Calculated properties

According to r2SCAN+rVV10 and r2SCAN, MgGaAlTe₄ (I4̄) (remark: signs depend on the cell's orientation) has an e14 component of the piezoelectric stress tensor of 0.08 C/m2, an e15 component of the piezoelectric stress tensor of 0.00 C/m2, an e31 component of the piezoelectric stress tensor of 0.00 C/m2 and an e36 component of the piezoelectric stress tensor of 0.12 C/m2.
At the DFT (r2SCAN) level, CrN2 (P-6m2) (remark: signs depend on the cell's orientation) shows an e22 component of the piezoelectric stress tensor of -1.31 C/m2.
At the r2SCAN and HSE06 level, Ba₃NbO₆ (P1) (remark: signs depend on the cell's orientation) shows an e11 component of the piezoelectric stress tensor of 0.81 C/m2, an e12 component of the piezoelectric stress tensor of 0.40 C/m2, an e13 component of the piezoelectric stress tensor of -0.13 C/m2, an e14 component of the piezoelectric stress tensor of 0.18 C/m2, an e15 component of the piezoelectric stress tensor of 0.23 C/m2 and an e16 component of the piezoelectric stress tensor of 0.43 C/m2.
At the DFT (r2SCAN) level, 27H-SiC (remark: signs depend on the cell's orientation) shows an e15 component of the piezoelectric stress tensor of 0.02 C/m2, an e22 component of the piezoelectric stress tensor of 0.01 C/m2, an e31 component of the piezoelectric stress tensor of -0.01 C/m2 and an e33 component of the piezoelectric stress tensor of 0.06 C/m2.
At the r2SCAN+rVV10 and r2SCAN level, ordered CdSe₀.₅S₀.₅ (I4̄2d) (remark: signs depend on the cell's orientation) shows an e14 component of the piezoelectric stress tensor of -0.28 C/m2 and an e36 component of the piezoelectric stress tensor of -0.27 C/m2.
According to r2SCAN+rVV10 and r2SCAN, Na3Sr3GaAs4 (P63mc) (remark: signs depend on the cell's orientation) has an e15 component of the piezoelectric stress tensor of -0.02 C/m2, an e31 component of the piezoelectric stress tensor of 0.20 C/m2 and an e33 component of the piezoelectric stress tensor of -0.44 C/m2.
According to DFT (r2SCAN), HfSnO₄ (I4̄m2) (remark: signs depend on the cell's orientation) has an e15 component of the piezoelectric stress tensor of 0.06 C/m2 and an e31 component of the piezoelectric stress tensor of -0.26 C/m2.
At the DFT (r2SCAN) level, NaLiB₄O₇ (Fdd2) (remark: signs depend on the cell's orientation) shows an e15 component of the piezoelectric stress tensor of -0.15 C/m2, an e24 component of the piezoelectric stress tensor of 0.17 C/m2, an e31 component of the piezoelectric stress tensor of -0.13 C/m2, an e32 component of the piezoelectric stress tensor of 0.52 C/m2 and an e33 component of the piezoelectric stress tensor of -0.35 C/m2.